DFT results

Formula  System  Method  Remark  Calculated mean energy of the minority-spin Fe d level in the gap (above the valence band edge) [eV]  Calculated bottom of the minority-spin Fe d level in the gap (above the valence band edge) [eV]  Calculated top of the minority-spin Fe d level in the gap (above the valence band edge) [eV]  Filling of the minority-spin Fe d level in the gap [%]  Share on Fe of the minority-spin Fe d level in the gap [%]
hexagonal 2H-MoS2 (P63/mmc) with Mo sites 4.17% occupied by Fe (7.7×10²⁰ dopants/cm³)  bulk layered crystal, periodic array of neutral dopants, at the undoped r2SCAN+rVV10 lattice, site symmetry mm2, no spin-orbit coupling  TASK on r2SCAN+rVV10 geometries  not checked against measurements; another form is close in energy, and other methods may prefer it  1.03  0.62  1.19  0.0  49